DFT-r2SCAN gives an O atom (bonded to 2 Ga and 1 Zn; 3.62 Å from the defect) at an O vacancy holding one H (charge -1; as H on metal; the missing O was bonded to 1 In and 3 Zn; nearest metals In at 1.6 Å, In at 1.8 Å, Zn at 2.0 Å, Zn at 3.6 Å and In at 3.9 Å) in amorphous InGaZnO4 cooled from the melt at 270 K/ps (remark: not checked against measurements; a learned potential made the glass; metals trap two of the electrons, and in HSE06 such forms are almost never as stable as charge +1; includes a lasting rearrangement of the glass; without the cell's charged background, about 0.2 eV higher per unit of positive charge; with the core hole its sign may differ) a ΔEB(O 1s, initial state) with respect to the pristine-film O average of 0.33 eV and an initial-state O 1s core-level binding energy shift relative to the same atom in the defect-free structure of 0.26 eV.